Relaxed structures from a DFT study of C at the Σ11 (332)[1-10] symmetric tilt grain boundary in bcc W

They can include metastable forms and reference structures, such as a clean host or a free molecule. Learned potentials proposed many of the starting structures, and made any amorphous part.

A periodic cell (CW151), relaxed in r2SCAN with the first 24 atoms held:
152
Lattice="8.9633 5.2552 0 -8.9633 5.2552 0 0 0 26.1958" pbc="T T T"
W 0.105 1.086 0.638
W -4.376 6.341 0.638
W 0.105 6.341 0.638
W 4.587 6.341 0.638
W -6.621 4.921 0.999
W -2.139 4.921 0.999
W 2.342 4.921 0.999
W 6.824 4.921 0.999
W -4.327 3.473 1.905
W 0.154 3.473 1.905
W 4.636 3.473 1.905
W 0.154 8.728 1.905
W -0.154 0.846 24.291
W -4.636 6.1 24.291
W -0.154 6.101 24.291
W 4.327 6.101 24.291
W -2.342 2.294 25.197
W 2.139 2.294 25.197
W -2.342 7.549 25.197
W 2.139 7.549 25.197
W -4.587 3.714 25.558
W -0.105 3.714 25.558
W 4.376 3.714 25.558
W -0.105 8.969 25.558
W -2.103 2.018 2.473
W 2.384 2.021 2.475
W -2.102 7.276 2.476
W 2.383 7.274 2.472
W 0.126 0.58 3.2
W -4.356 5.835 3.203
W 0.131 5.833 3.198
W 4.608 5.83 3.199
W -6.585 4.395 3.83
W -2.102 4.392 3.829
W 2.379 4.392 3.836
W 6.86 4.393 3.834
W -4.351 2.967 4.548
W 0.132 2.958 4.545
W 0.132 8.216 4.542
W 4.61 2.956 4.56
W -2.114 1.52 5.198
W 2.364 1.518 5.206
W -2.111 6.771 5.191
W 2.367 6.775 5.2
W 0.129 0.079 5.886
W -4.356 5.338 5.89
W 0.131 5.329 5.877
W 4.611 5.341 5.871
W -6.602 3.903 6.558
W -2.117 3.895 6.557
W 2.363 3.886 6.566
W -2.121 9.145 6.554
W 0.122 2.449 7.237
W -4.362 7.71 7.247
W 0.114 7.709 7.228
W 4.598 7.723 7.232
W -2.135 6.265 7.902
W 2.359 6.272 7.91
W 6.837 6.263 7.923
W -6.588 6.286 7.956
W 4.578 4.833 8.523
W 0.119 4.814 8.562
W -4.371 4.871 8.575
W 0.108 10.085 8.557
W -2.147 3.39 9.267
W 2.363 8.646 9.269
W 2.373 3.389 9.351
W -2.175 8.588 9.36
W 0.093 1.954 9.904
W 0.146 7.194 9.858
W 4.577 7.174 9.899
W -2.213 5.908 10.63
W 2.324 5.736 10.682
W -6.669 5.761 10.711
W 6.799 5.758 10.652
C -3.248 7.669 10.887
W 4.591 4.14 11.016
W -4.38 4.258 11.131
W 0.09 9.533 11.134
W 0.069 4.313 11.155
W -2.203 2.933 12.139
W -4.593 6.731 12.137
W 2.277 8.112 12.163
W -0.035 1.452 12.418
W -0.032 6.704 12.412
W 4.528 6.724 12.447
W 2.152 2.901 12.679
W -2.275 8.143 12.822
W 4.361 4.276 13.606
W -4.609 4.274 13.677
W -0.101 4.251 13.706
W -0.106 9.496 13.701
W -2.37 5.667 14.14
W -6.819 5.677 14.157
W 2.128 5.726 14.166
W 6.625 5.721 14.169
W -4.6 7.137 14.864
W -0.11 1.876 14.951
W -0.117 7.122 14.973
W 4.345 7.138 14.959
W -2.366 3.298 15.551
W 2.141 3.293 15.559
W -2.379 8.545 15.572
W 2.106 8.559 15.566
W -4.602 4.734 16.262
W -0.126 4.725 16.284
W 4.359 4.728 16.258
W -0.123 9.982 16.287
W -6.839 6.16 16.908
W -2.377 6.155 16.904
W 2.118 6.154 16.927
W 6.593 6.159 16.918
W -0.123 2.324 17.619
W -4.61 7.578 17.602
W -0.136 7.58 17.624
W 4.35 7.583 17.617
W -2.372 3.754 18.282
W 2.114 3.756 18.278
W -2.378 9.01 18.284
W 2.112 9.01 18.284
W -4.613 5.186 18.952
W -0.136 5.183 18.962
W 4.351 5.182 18.959
W 8.833 5.185 18.963
W 2.107 1.357 19.637
W -2.378 6.612 19.639
W 2.105 6.613 19.638
W 6.586 6.615 19.636
W -4.62 2.784 20.316
W -0.138 2.784 20.316
W 4.342 2.783 20.309
W -0.138 8.039 20.318
W -6.858 4.213 20.999
W -2.377 4.212 20.998
W 2.105 4.212 20.998
W 6.586 4.212 20.998
W -0.14 0.39 21.649
W -4.621 5.645 21.647
W -0.139 5.644 21.65
W 4.341 5.644 21.648
W -2.383 1.811 22.367
W 2.099 1.811 22.365
W -2.384 7.067 22.365
W 2.099 7.066 22.369
W -4.616 3.238 23
W -0.134 3.238 23.001
W 4.348 3.237 23.001
W -0.134 8.492 23.001
W -6.867 4.673 23.72
W -2.385 4.674 23.721
W 2.096 4.671 23.719
W 6.578 4.672 23.72

A periodic cell (W152), relaxed in r2SCAN with the first 24 atoms held:
152
Lattice="8.9633 5.2552 0 -8.9633 5.2552 0 0 0 26.1958" pbc="T T T"
W 0.105 1.086 0.638
W -4.376 6.341 0.638
W 0.105 6.341 0.638
W 4.587 6.341 0.638
W -6.621 4.921 0.999
W -2.139 4.921 0.999
W 2.342 4.921 0.999
W 6.824 4.921 0.999
W -4.327 3.473 1.905
W 0.154 3.473 1.905
W 4.636 3.473 1.905
W 0.154 8.728 1.905
W -0.154 0.846 24.291
W -4.636 6.1 24.291
W -0.154 6.101 24.291
W 4.327 6.101 24.291
W -2.342 2.294 25.197
W 2.139 2.294 25.197
W -2.342 7.549 25.197
W 2.139 7.549 25.197
W -4.587 3.714 25.558
W -0.105 3.714 25.558
W 4.376 3.714 25.558
W -0.105 8.969 25.558
W -2.101 2.019 2.466
W 2.381 2.019 2.463
W -2.1 7.274 2.464
W 2.382 7.274 2.468
W 0.129 0.581 3.196
W -4.354 5.837 3.196
W 0.128 5.836 3.195
W 4.609 5.835 3.195
W -6.584 4.396 3.824
W -2.103 4.396 3.824
W 2.379 4.395 3.824
W 6.862 4.396 3.824
W -4.35 2.963 4.54
W 0.132 2.963 4.539
W 4.613 2.963 4.536
W 0.131 8.218 4.537
W -2.112 1.522 5.191
W 2.369 1.523 5.196
W -2.113 6.778 5.195
W 2.369 6.777 5.192
W 0.129 0.084 5.872
W -4.353 5.338 5.867
W 0.131 5.337 5.87
W 4.611 5.338 5.872
W -6.597 3.903 6.549
W -2.118 3.903 6.55
W 2.364 3.9 6.55
W -2.116 9.156 6.548
W 0.118 2.46 7.224
W -4.36 7.718 7.22
W 0.124 7.716 7.219
W 4.602 7.713 7.222
W -6.605 6.28 7.912
W -2.121 6.277 7.905
W 2.359 6.276 7.912
W 6.838 6.279 7.914
W -4.369 4.84 8.551
W 0.113 4.837 8.553
W 4.593 4.839 8.556
W 0.116 10.095 8.553
W -2.137 3.402 9.265
W 2.351 3.407 9.287
W -2.117 8.665 9.279
W 2.357 8.653 9.268
W 0.106 1.966 9.895
W -4.359 7.224 9.865
W 0.109 7.213 9.875
W 4.582 7.217 9.899
W -6.638 5.795 10.672
W -2.15 5.804 10.663
W 2.336 5.751 10.665
W 6.81 5.751 10.654
W 4.58 4.323 11.148
W 0.108 9.55 11.147
W -4.377 4.312 11.151
W 0.088 4.317 11.152
W -2.193 2.919 12.119
W 2.282 8.156 12.118
W -0.018 1.448 12.422
W -4.536 6.733 12.377
W 0.007 6.724 12.423
W 4.519 6.747 12.465
W 2.176 2.881 12.73
W -2.298 8.112 12.716
W -4.592 4.242 13.709
W -0.092 4.243 13.707
W 4.367 4.247 13.704
W -0.128 9.476 13.708
W -6.83 5.651 14.175
W -2.345 5.656 14.163
W 2.137 5.72 14.182
W 6.616 5.708 14.173
W -4.593 7.118 14.946
W -0.112 1.865 14.958
W -0.126 7.113 14.977
W 4.349 7.121 14.992
W -2.36 3.291 15.563
W 2.13 3.284 15.589
W -2.37 8.538 15.586
W 2.102 8.548 15.574
W -4.602 4.719 16.288
W -0.122 4.715 16.294
W 4.358 4.719 16.298
W -0.125 9.974 16.293
W -6.845 6.146 16.927
W -2.369 6.144 16.929
W 2.111 6.146 16.94
W 6.598 6.149 16.931
W -0.125 2.317 17.63
W -4.609 7.569 17.63
W -0.134 7.572 17.634
W 4.352 7.575 17.634
W -2.37 3.746 18.294
W 2.112 3.748 18.296
W -2.373 9.004 18.295
W 2.11 9.002 18.296
W -4.613 5.177 18.969
W -0.134 5.176 18.974
W 4.35 5.177 18.977
W -0.13 10.432 18.971
W 2.106 1.351 19.649
W 2.104 6.607 19.649
W 6.587 6.607 19.647
W -2.376 6.605 19.65
W -4.62 2.779 20.328
W -0.139 2.777 20.325
W 4.344 2.778 20.322
W -0.138 8.034 20.326
W -6.858 4.208 21.008
W -2.377 4.207 21.007
W 2.105 4.207 21.009
W 6.587 4.207 21.009
W -0.139 0.386 21.655
W -4.62 5.64 21.655
W -0.139 5.64 21.656
W 4.342 5.641 21.656
W -2.382 1.808 22.375
W 2.099 1.808 22.373
W -2.384 7.063 22.374
W 2.098 7.063 22.375
W -4.616 3.236 23.004
W -0.134 3.236 23.005
W 4.348 3.235 23.007
W -0.133 8.49 23.006
W -6.867 4.671 23.725
W -2.385 4.671 23.726
W 2.096 4.67 23.725
W 6.578 4.67 23.725

A slab (CW152), relaxed in r2SCAN with the first 24 atoms held:
153
Lattice="8.9633 5.2552 0 -8.9633 5.2552 0 0 0 37.74" pbc="T T F"
W -0.148 0.845 16.971
W -4.629 6.1 16.971
W -0.148 6.1 16.971
W 4.334 6.1 16.971
W -2.339 2.294 17.895
W 2.142 2.294 17.895
W -2.339 7.549 17.895
W 2.142 7.549 17.895
W -4.578 3.723 18.23
W -0.096 3.723 18.23
W 4.385 3.723 18.23
W -0.096 8.978 18.23
W 0.093 1.095 19.511
W 4.575 6.35 19.511
W -4.389 6.35 19.511
W 0.093 6.35 19.511
W -6.627 4.922 19.846
W -2.145 4.922 19.846
W 2.336 4.922 19.846
W 6.817 4.922 19.846
W -4.337 3.473 20.771
W 0.145 3.473 20.771
W 4.626 3.473 20.771
W 0.145 8.728 20.771
W -4.632 4.258 6.494
W -0.151 4.258 6.494
W 4.331 4.258 6.494
W -0.151 9.513 6.494
W -6.87 5.618 7.043
W -2.388 5.618 7.043
W 2.093 5.618 7.043
W 6.575 5.618 7.043
W -0.149 1.815 7.634
W -4.631 7.07 7.634
W -0.149 7.07 7.634
W 4.333 7.07 7.634
W -2.389 3.197 8.192
W 2.093 3.197 8.192
W -2.389 8.452 8.192
W 2.093 8.452 8.192
W -4.63 4.665 8.958
W -0.149 4.665 8.958
W 4.333 4.665 8.958
W -0.149 9.92 8.958
W -6.869 6.077 9.61
W -2.388 6.077 9.61
W 2.094 6.077 9.61
W 6.575 6.077 9.61
W -0.146 2.271 10.288
W -4.627 7.526 10.288
W -0.146 7.526 10.288
W 4.336 7.526 10.288
W -2.388 3.698 10.969
W 2.094 3.698 10.969
W -2.388 8.953 10.969
W 2.094 8.953 10.969
W -4.626 5.136 11.667
W -0.144 5.136 11.667
W 4.338 5.136 11.667
W -0.144 10.391 11.667
W 2.095 1.314 12.335
W -2.387 6.569 12.335
W 2.095 6.569 12.335
W 6.576 6.569 12.335
W -4.629 2.752 13.005
W -0.147 2.752 13.005
W 4.335 2.752 13.005
W -0.147 8.007 13.005
W -6.864 4.177 13.691
W -2.382 4.177 13.691
W 2.099 4.177 13.691
W 6.581 4.177 13.691
W -0.144 0.36 14.332
W -4.625 5.615 14.332
W -0.144 5.615 14.332
W 4.338 5.615 14.332
W -2.384 1.785 15.047
W 2.097 1.785 15.047
W -2.384 7.04 15.047
W 2.098 7.041 15.047
W -4.616 3.218 15.68
W -0.135 3.217 15.68
W 4.347 3.217 15.68
W -0.134 8.473 15.681
W -6.863 4.659 16.397
W -2.382 4.659 16.397
W 2.1 4.659 16.396
W 6.582 4.659 16.397
W -2.105 2.032 21.344
W 2.376 2.029 21.343
W -2.106 7.287 21.345
W 2.376 7.288 21.343
W 0.127 0.591 22.063
W -4.356 5.846 22.063
W 0.126 5.845 22.061
W 4.609 5.845 22.061
W -6.586 4.414 22.697
W -2.104 4.413 22.695
W 2.377 4.413 22.694
W 6.859 4.414 22.695
W -4.347 2.988 23.409
W 0.134 2.985 23.411
W 4.614 2.986 23.411
W 0.131 8.244 23.409
W 2.371 6.806 24.05
W 2.371 1.55 24.056
W -2.109 1.551 24.054
W -2.112 6.806 24.054
W 0.134 0.122 24.738
W -4.347 5.377 24.738
W 0.13 5.378 24.735
W 4.62 5.378 24.735
W -6.591 3.944 25.408
W -2.11 3.941 25.411
W 2.372 3.946 25.4
W -2.11 9.196 25.412
W 0.133 2.505 26.081
W -4.353 7.759 26.082
W 0.129 7.762 26.074
W 4.615 7.763 26.073
W -6.591 6.322 26.773
W -2.121 6.326 26.776
W 2.372 6.328 26.755
W 6.867 6.325 26.776
W 0.121 4.896 27.447
W 4.619 4.896 27.447
W -4.356 4.896 27.459
W 0.133 10.153 27.458
W -2.108 3.441 28.14
W 2.371 3.465 28.106
W -2.114 8.695 28.139
W 2.371 8.696 28.126
W 0.159 2.037 28.811
W -4.382 7.291 28.809
W 0.115 7.279 28.777
W 4.626 7.278 28.776
W 2.369 5.882 29.508
W -6.596 5.785 29.625
W -2.142 5.847 29.568
W 6.88 5.846 29.567
W -4.32 4.411 30.111
W 0.083 4.462 30.099
W 4.657 4.461 30.098
W 0.095 9.666 30.11
W -2.103 2.968 30.726
W 2.367 3.334 30.716
W -2.123 8.222 30.727
W 2.368 8.247 30.685
W 0.127 6.871 31.245
W 4.607 6.873 31.243
W 0.325 1.56 31.296
W -4.556 6.815 31.295
C 2.367 1.485 31.625

A slab (CW151), relaxed in r2SCAN with the first 24 atoms held:
152
Lattice="8.9633 5.2552 0 -8.9633 5.2552 0 0 0 37.74" pbc="T T F"
W -0.148 0.845 16.971
W -4.629 6.1 16.971
W -0.148 6.1 16.971
W 4.334 6.1 16.971
W -2.339 2.294 17.895
W 2.142 2.294 17.895
W -2.339 7.549 17.895
W 2.142 7.549 17.895
W -4.578 3.723 18.23
W -0.096 3.723 18.23
W 4.385 3.723 18.23
W -0.096 8.978 18.23
W 0.093 1.095 19.511
W 4.575 6.35 19.511
W -4.389 6.35 19.511
W 0.093 6.35 19.511
W -6.627 4.922 19.846
W -2.145 4.922 19.846
W 2.336 4.922 19.846
W 6.817 4.922 19.846
W -4.337 3.473 20.771
W 0.145 3.473 20.771
W 4.626 3.473 20.771
W 0.145 8.728 20.771
W -4.632 4.257 6.495
W -0.15 4.257 6.495
W 4.332 4.257 6.495
W -0.15 9.512 6.495
W -6.869 5.617 7.044
W -2.388 5.617 7.044
W 2.094 5.617 7.044
W 6.575 5.617 7.044
W -0.148 1.813 7.635
W -4.63 7.069 7.635
W -0.148 7.069 7.635
W 4.333 7.069 7.635
W -2.388 3.196 8.193
W 2.093 3.196 8.193
W -2.388 8.451 8.193
W 2.093 8.451 8.193
W -4.63 4.664 8.959
W -0.148 4.664 8.959
W 4.333 4.664 8.959
W -0.148 9.919 8.959
W -6.869 6.076 9.61
W -2.387 6.076 9.61
W 2.094 6.076 9.61
W 6.576 6.076 9.61
W -0.145 2.27 10.289
W -4.627 7.525 10.289
W -0.145 7.525 10.289
W 4.336 7.525 10.289
W -2.387 3.697 10.97
W 2.094 3.697 10.97
W -2.388 8.952 10.97
W 2.094 8.952 10.97
W -4.625 5.135 11.668
W -0.143 5.135 11.668
W 4.338 5.135 11.668
W -0.144 10.39 11.668
W 2.095 1.313 12.335
W -2.387 6.569 12.335
W 2.095 6.568 12.335
W 6.577 6.568 12.335
W -4.628 2.751 13.006
W -0.147 2.751 13.006
W 4.335 2.751 13.006
W -0.147 8.006 13.006
W -6.863 4.176 13.691
W -2.382 4.176 13.691
W 2.1 4.176 13.691
W 6.581 4.176 13.691
W -0.143 0.359 14.333
W -4.625 5.614 14.333
W -0.143 5.614 14.333
W 4.338 5.614 14.333
W -2.384 1.785 15.047
W 2.098 1.785 15.047
W -2.384 7.04 15.047
W 2.098 7.04 15.047
W -4.616 3.217 15.681
W -0.134 3.217 15.681
W 4.347 3.217 15.681
W -0.134 8.472 15.681
W -6.863 4.658 16.397
W -2.381 4.658 16.397
W 2.1 4.659 16.397
W 6.582 4.658 16.397
W -2.106 2.031 21.344
W 2.378 2.031 21.347
W -2.107 7.286 21.346
W 2.375 7.286 21.346
W 0.127 0.59 22.062
W -4.355 5.845 22.06
W 0.126 5.845 22.062
W 4.608 5.844 22.061
W -6.587 4.413 22.694
W -2.103 4.413 22.694
W 2.378 4.409 22.695
W 6.859 4.41 22.695
W -4.348 2.987 23.407
W 0.136 2.984 23.408
W 4.615 2.985 23.412
W 0.13 8.239 23.409
W -2.11 1.548 24.049
W 2.37 6.804 24.05
W 2.378 1.548 24.054
W -2.116 6.802 24.054
W 0.134 0.12 24.739
W -4.348 5.379 24.739
W 0.136 5.376 24.739
W 4.615 5.372 24.731
W -6.596 3.936 25.401
W -2.105 3.937 25.401
W 2.374 3.938 25.409
W -2.112 9.192 25.41
W 0.141 2.503 26.076
W -4.35 7.755 26.112
W 0.119 7.758 26.076
W 4.613 7.762 26.072
W -6.584 6.323 26.775
W -2.118 6.322 26.775
W 2.369 6.324 26.77
W 6.858 6.324 26.769
W -4.353 4.878 27.432
W 4.611 4.905 27.431
W 0.139 4.89 27.455
W 0.119 10.144 27.454
W -2.083 3.441 28.115
W 2.391 3.449 28.143
W -2.131 8.704 28.143
W 2.343 8.694 28.115
W 0.16 2.038 28.797
W 0.098 7.294 28.797
W 4.611 7.338 28.781
W -4.352 7.217 28.919
W -6.599 5.806 29.482
W -2.107 5.805 29.485
W 2.324 5.845 29.529
W 6.896 5.844 29.529
W -4.354 4.405 30.015
W 4.61 4.665 30.047
W 0.155 4.43 30.125
W 0.103 9.687 30.125
W -2.083 2.994 30.681
W 2.533 2.965 30.678
W -2.276 8.221 30.678
W 2.338 8.249 30.681
C 4.61 2.809 30.991
W 0.161 1.631 31.254
W 0.087 6.886 31.253
W 4.607 6.989 31.286

A slab (CW152), relaxed in r2SCAN with the first 24 atoms held:
153
Lattice="8.9633 5.2552 0 -8.9633 5.2552 0 0 0 37.74" pbc="T T F"
W -0.148 0.845 16.971
W -4.629 6.1 16.971
W -0.148 6.1 16.971
W 4.334 6.1 16.971
W -2.339 2.294 17.895
W 2.142 2.294 17.895
W -2.339 7.549 17.895
W 2.142 7.549 17.895
W -4.578 3.723 18.23
W -0.096 3.723 18.23
W 4.385 3.723 18.23
W -0.096 8.978 18.23
W 0.093 1.095 19.511
W 4.575 6.35 19.511
W -4.389 6.35 19.511
W 0.093 6.35 19.511
W -6.627 4.922 19.846
W -2.145 4.922 19.846
W 2.336 4.922 19.846
W 6.817 4.922 19.846
W -4.337 3.473 20.771
W 0.145 3.473 20.771
W 4.626 3.473 20.771
W 0.145 8.728 20.771
W -4.631 4.256 6.494
W -0.149 4.256 6.494
W 4.332 4.256 6.494
W -0.149 9.511 6.494
W -6.869 5.616 7.043
W -2.387 5.616 7.043
W 2.095 5.616 7.043
W 6.576 5.616 7.043
W -0.148 1.813 7.634
W -4.629 7.068 7.634
W -0.148 7.068 7.634
W 4.334 7.068 7.634
W -2.388 3.195 8.192
W 2.094 3.195 8.192
W -2.388 8.45 8.192
W 2.094 8.45 8.192
W -4.629 4.663 8.958
W -0.148 4.663 8.958
W 4.334 4.663 8.958
W -0.147 9.918 8.958
W -6.868 6.075 9.61
W -2.387 6.075 9.61
W 2.095 6.075 9.61
W 6.577 6.075 9.61
W -0.145 2.269 10.288
W -4.626 7.524 10.288
W -0.145 7.524 10.288
W 4.337 7.524 10.288
W -2.387 3.696 10.969
W 2.095 3.696 10.969
W -2.387 8.951 10.969
W 2.095 8.951 10.969
W -4.625 5.134 11.667
W -0.143 5.134 11.667
W 4.339 5.134 11.667
W -0.143 10.389 11.667
W 2.095 1.313 12.335
W -2.386 6.568 12.335
W 2.095 6.568 12.335
W 6.577 6.568 12.335
W -4.628 2.751 13.005
W -0.146 2.751 13.005
W 4.335 2.751 13.005
W -0.146 8.006 13.005
W -6.863 4.176 13.691
W -2.382 4.176 13.691
W 2.1 4.176 13.691
W 6.582 4.176 13.691
W -0.143 0.359 14.332
W -4.625 5.614 14.333
W -0.143 5.614 14.332
W 4.338 5.614 14.332
W -2.384 1.784 15.047
W 2.098 1.785 15.047
W -2.384 7.04 15.047
W 2.098 7.04 15.047
W -4.616 3.217 15.681
W -0.134 3.217 15.68
W 4.347 3.217 15.68
W -0.134 8.472 15.681
W -6.863 4.659 16.397
W -2.381 4.658 16.397
W 2.1 4.659 16.396
W 6.582 4.658 16.397
W -2.104 2.032 21.346
W 2.376 2.033 21.344
W -2.105 7.287 21.345
W 2.377 7.287 21.343
W 0.128 0.592 22.062
W -4.354 5.846 22.061
W 0.128 5.846 22.061
W 4.611 5.846 22.06
W -6.584 4.415 22.695
W -2.103 4.412 22.696
W 2.379 4.415 22.696
W 6.861 4.414 22.695
W -4.347 2.988 23.41
W 0.136 2.989 23.412
W 4.617 2.988 23.409
W 0.137 8.245 23.408
W -2.107 1.553 24.055
W 2.374 1.552 24.052
W -2.107 6.806 24.05
W 2.376 6.807 24.051
W 0.137 0.129 24.738
W -4.344 5.376 24.739
W 0.136 5.38 24.734
W 4.622 5.382 24.732
W -6.589 3.949 25.409
W -2.106 3.941 25.413
W 2.373 3.944 25.407
W -2.104 9.2 25.403
W 0.138 2.513 26.083
W -4.346 7.762 26.072
W 0.137 7.765 26.073
W 4.614 7.763 26.084
W -6.588 6.33 26.777
W -2.105 6.319 26.768
W 2.369 6.329 26.758
W 6.864 6.329 26.783
W 4.617 4.9 27.43
W -4.35 4.886 27.454
W 0.127 4.899 27.453
W 0.135 10.167 27.462
W 2.384 3.464 28.14
W -2.089 8.699 28.116
W 2.367 8.719 28.122
W -2.109 3.438 28.154
W 0.166 2.053 28.81
W -4.353 7.26 28.772
W 0.127 7.302 28.777
W 4.593 7.263 28.794
W -2.114 5.817 29.539
W 2.338 5.855 29.512
W -6.59 5.826 29.582
W 6.867 5.861 29.567
W 4.737 4.346 30.047
W -4.346 4.415 30.123
W 0.097 4.452 30.115
W 0.13 9.725 30.118
W -2.129 2.969 30.724
W -2.065 8.214 30.689
W 2.346 8.285 30.694
W 2.446 3.129 30.774
W -4.333 6.854 31.236
W 0.175 1.683 31.264
C 3.212 5.036 31.35
W 4.411 6.734 31.287
W 0.126 6.906 31.253
